DFT results

According to optB86b-vdW, As1 In1 [No. 36] has a calculated E_g of 0.00 eV. When As1 In1 (zincblende, F-43m) is measured, the band gap is 0.35 eV (300 K).